First-principles data

harmonic transition-state theory on optB88-vdW//rev-vdW-DF2 gives the surface reaction H2O(ads) + O(ads) → 2 OH(ads) on Si-terminated TaSi2(10-12) (remark: the same calculation in rev-vdW-DF2 missed its lab check on barriers; the surface itself rearranges) a log10 of the forward rate coefficient in s⁻¹ per surface site at 200 °C, for unit coverages of the reactants of 10.4, a log10 of the forward rate coefficient in s⁻¹ per surface site at 300 °C, for unit coverages of the reactants of 10.6 and a log10 of the forward rate coefficient in s⁻¹ per surface site at 400 °C, for unit coverages of the reactants of 10.7. HISS gives interstitial O in amorphous InGaZnO4 (cooled at 3 K/ps) (at a site where it rests at charge 0 as a peroxide ion, with O bonded to Ga at 2.02 Å, In at 2.22 Å, and O bonded to In at 2.16 Å, In at 2.24 Å) (remark: a learned potential made the glass; not checked against measurements, and a related check on crystals missed; a single hole may be bound too weakly; one site in one model) a charge-state transition level (-/0) under the CBM of 1.17 eV, a charge-state transition level (2-/-) under the CBM of 1.58 eV, a charge-state transition level (-/0) referenced to the VBM of 2.49 eV and a charge-state transition level (2-/-) referenced to the VBM of 2.08 eV.